a-GaZnO (Ga:Zn = 1:1), Zn atom (neighbours O at 1.94, 1.95 and 2.15 Å; H at 1.62 Å; nearest metal Zn at 2.78 Å; 1.62 Å from the defect) at an O vacancy with one H 2.2 Å away (charge -1; as H on metal; the missing O was bonded to 2 Ga and 2 Zn; the metals nearest to the vacant site are Ga at 1.4 Å, Ga at 1.6 Å, Zn at 2.1 Å, Zn at 2.6 Å and Zn at 2.7 Å) | DFT (r2SCAN) (remark: not checked against measurements; a learned potential made the glass; metals trap two of the electrons; without the cell's charged background, about 0.2 eV higher per unit of positive charge; with the core hole its sign may differ) | initial-state ΔBE(Zn 1s) vs. the Zn mean in the defect-free film 0.36 eV | ΔEB(Zn 1s, initial state) with respect to the same site in the defect-free cell 0.49 eV